{"formula": "orthorhombic hafnium", "sg": "Cmcm, no. 63", "xc": "r²SCAN", "unscreened Drude plasma frequency ħω_p [eV]": 3.65, "lowest unscreened intraband plasma energy over electric-field directions [eV]": 3.43, "energy of the lowest-lying plasmon [eV]": 8.97, "opaque-surface solar absorptance α_sol [%]": 42, "luminous transmittance of a 10 nm thick film [%]": 19, "width of the energy range where the principal components of Re ε differ in sign [eV]": 0.00}